First-principles data

At the r2SCAN+rVV10 level, the reaction Si-C + HCl → Si-Cl + H-C of one molecule with one Si-C bond in a-SiOC (9 at.% C, H-free, Si₄₂C₁₀O₆₄ supercell) (at one 1.88 Å bond picked for a low transition state, with the attacked Si bonded to 2 O and 2 C, and the leaving C to 4 Si at angles of 87°, 109° and 139° to the bond) (remark: this method missed its lab check on reaction energies; the glass is a bond-switching model) shows a reaction free energy ΔG (T = 25 °C, p = 1 bar for each gas) of 1.41 eV, a reaction free energy ΔG (T = 400 °C, p = 1 bar for each gas) of 2.02 eV and a reaction free energy ΔG (T = 900 °C, p = 1 bar for each gas) of 2.81 eV.

At the r2SCAN+rVV10 level, the reaction Se-Se + HCl → Se-Cl + H-Se of one molecule with one Se-Se bond in amorphous GeSe2 (at one 2.35 Å bond picked as typical, with the attacked Se bonded to 1 Se and 1 Ge, and the leaving Se to 1 Se and 1 Ge at an angle of 99° to the bond) (remark: this method missed its lab check on reaction energies; a learned potential made the glass) shows a reaction free energy ΔG (T = 25 °C, p = 1 bar for each gas) of 1.04 eV, a reaction free energy ΔG (T = 400 °C, p = 1 bar for each gas) of 1.59 eV and a reaction free energy ΔG (T = 900 °C, p = 1 bar for each gas) of 2.29 eV.

According to r2SCAN+rVV10, the reaction Mg-O + HF → Mg-F + H-O of one molecule with one Mg-O bond in MgAl₂O₄ with an amorphous structure (at one 2.01 Å bond picked for a low transition state, with the attacked Mg bonded to 5 O, and the leaving O to 2 Al and 1 Mg at angles of 98° and 151° to the bond) (remark: this method missed its lab check on reaction energies; a learned potential made the glass; other bonds change too; the search is unsure in glasses with a metal; the attacked bond doesn't fully break) has a reaction free energy ΔG (T = 25 °C, p = 1 bar for each gas) of -0.54 eV, a reaction free energy ΔG (T = 400 °C, p = 1 bar for each gas) of 0.07 eV and a reaction free energy ΔG (T = 900 °C, p = 1 bar for each gas) of 0.87 eV.

According to r2SCAN+rVV10, the reaction Sn-O + HBr → Sn-Br + H-O of one molecule with one Sn-O bond in SnO₂ with an amorphous structure (at one 1.98 Å bond picked for a low product, with the attacked Sn bonded to 6 O, and the leaving O to 2 Sn at an angle of 125° to the bond) (remark: this method missed its lab check on reaction energies; a learned potential made the glass; other bonds change too; the search is unsure in glasses with a metal; the molecule falls apart with no barrier; includes a lasting rearrangement of the glass) has a reaction free energy ΔG (T = 25 °C, p = 1 bar for each gas) of 0.60 eV, a reaction free energy ΔG (T = 400 °C, p = 1 bar for each gas) of 1.25 eV and a reaction free energy ΔG (T = 900 °C, p = 1 bar for each gas) of 2.09 eV.

According to r2SCAN+rVV10, the reaction Na-O + NH3 → Na-NH2 + H-O of one molecule with one Na-O bond in Na₂Si₂O₅ with an amorphous structure (at one 2.2 Å bond picked for a low transition state and for a low product, with the attacked Na bonded to 3 O, and the leaving O to 1 Si and 2 Na at angles of 87° and 145° to the bond) (remark: this method missed its lab check on reaction energies; a learned potential made the glass; other bonds change too; the search is unsure in glasses with a metal; includes a lasting rearrangement of the glass) has a reaction free energy ΔG (T = 25 °C, p = 1 bar for each gas) of 0.72 eV, a reaction free energy ΔG (T = 400 °C, p = 1 bar for each gas) of 1.27 eV and a reaction free energy ΔG (T = 900 °C, p = 1 bar for each gas) of 1.96 eV.

At the r2SCAN+rVV10 level, the reaction Si-O + CH3OH → Si-OCH3 + H-O of one molecule with one Si-O bond in amorphous SiO₂ with one OH group per six Si atoms (Si₃₆O₇₅H₆ model) (at one 1.62 Å bond picked as typical, with the attacked Si bonded to 4 O, and the leaving O to 2 Si at an angle of 128° to the bond) (remark: this method missed its lab check on reaction energies; the glass is a bond-switching model) shows a reaction free energy ΔG (T = 25 °C, p = 1 bar for each gas) of 1.22 eV, a reaction free energy ΔG (T = 400 °C, p = 1 bar for each gas) of 1.93 eV and a reaction free energy ΔG (T = 900 °C, p = 1 bar for each gas) of 2.83 eV.

According to r2SCAN+rVV10, the reaction Si-H + HCl → Si-Cl + H2 of one molecule with one Si-H bond in Si-rich a-SiN:H with 13 at.% H (Si₅₂N₅₆H₁₆ model) (at one 1.48 Å bond picked as typical, with the attacked Si bonded to 1 H, 2 N and 1 Si, and the leaving H to 1 Si) (remark: this method missed its lab check on reaction energies; the glass is a bond-switching model) has a G(products) − G(reactants) at 25 °C with the by-product in the gas phase and each gas at 1 bar of -0.31 eV, a G(products) − G(reactants) at 400 °C with the by-product in the gas phase and each gas at 1 bar of -0.21 eV and a G(products) − G(reactants) at 900 °C with the by-product in the gas phase and each gas at 1 bar of -0.10 eV.

According to r2SCAN+rVV10, the reaction La-O + CH3OH → La-OCH3 + H-O of one molecule with one La-O bond in LaAlO₃ with an amorphous structure (at one 2.64 Å bond picked as typical, with the attacked La bonded to 7 O, and the leaving O to 2 Al and 1 La at angles of 92° and 113° to the bond) (remark: this method missed its lab check on reaction energies; a learned potential made the glass; other bonds change too; the search is unsure in glasses with a metal; the attacked bond doesn't fully break) has a reaction free energy ΔG (T = 25 °C, p = 1 bar for each gas) of 2.76 eV, a reaction free energy ΔG (T = 400 °C, p = 1 bar for each gas) of 3.54 eV and a reaction free energy ΔG (T = 900 °C, p = 1 bar for each gas) of 4.54 eV.

According to r2SCAN+rVV10, the reaction Ga-O + HF → Ga-F + H-O of one molecule with one Ga-O bond in Ga₂O₃ with an amorphous structure (at one 1.84 Å bond picked as typical, with the attacked Ga bonded to 5 O, and the leaving O to 3 Ga at angles of 99° and 129° to the bond) (remark: this method missed its lab check on reaction energies; a learned potential made the glass; other bonds change too; the search is unsure in glasses with a metal; the attacked bond doesn't fully break) has a reaction free energy ΔG (T = 25 °C, p = 1 bar for each gas) of -0.11 eV, a reaction free energy ΔG (T = 400 °C, p = 1 bar for each gas) of 0.47 eV and a reaction free energy ΔG (T = 900 °C, p = 1 bar for each gas) of 1.21 eV.

According to r2SCAN+rVV10, the reaction S-S + HBr → S-Br + H-S of one molecule with one S-S bond in amorphous GeS2 (at one 2.06 Å bond picked as typical, with the attacked S bonded to 1 S and 1 Ge, and the leaving S to 1 S and 1 Ge at an angle of 102° to the bond) (remark: this method missed its lab check on reaction energies; a learned potential made the glass) has a reaction free energy ΔG (T = 25 °C, p = 1 bar for each gas) of 0.77 eV, a reaction free energy ΔG (T = 400 °C, p = 1 bar for each gas) of 1.30 eV and a reaction free energy ΔG (T = 900 °C, p = 1 bar for each gas) of 1.96 eV.

According to r2SCAN+rVV10, the reaction As-Se + HF → As-F + H-Se of one molecule with one As-Se bond in amorphous As2Se3 (at one 2.4 Å bond picked as typical, with the attacked As bonded to 3 Se, and the leaving Se to 2 As at an angle of 100° to the bond) (remark: this method missed its lab check on reaction energies; a learned potential made the glass) has a reaction free energy ΔG (T = 25 °C, p = 1 bar for each gas) of 0.78 eV, a reaction free energy ΔG (T = 400 °C, p = 1 bar for each gas) of 1.29 eV and a reaction free energy ΔG (T = 900 °C, p = 1 bar for each gas) of 1.94 eV.

At the r2SCAN+rVV10 level, the reaction Ge-Ge + H2 → Ge-H + H-Ge of one molecule with one Ge-Ge bond in GeSe with an amorphous structure (at one 2.7 Å bond picked for a low transition state, with the attacked Ge bonded to 3 Se and 1 Ge, and the leaving Ge to 2 Se and 2 Ge at angles of 101°, 113° and 127° to the bond) (remark: this method missed its lab check on reaction energies; a learned potential made the glass; other bonds change too) shows a reaction free energy ΔG (T = 25 °C, p = 1 bar for each gas) of 0.93 eV, a reaction free energy ΔG (T = 400 °C, p = 1 bar for each gas) of 1.44 eV and a reaction free energy ΔG (T = 900 °C, p = 1 bar for each gas) of 2.11 eV.